First-principles data

[r²SCAN] rhombohedral Pt3ZnB (R-3m): resistivity times mean free path along worst axis = 36.3 ×10⁻¹⁶ Ω m²
[r²SCAN] monoclinic K2PaIr3O12 (C2): volume = 15.6 Å³ per atom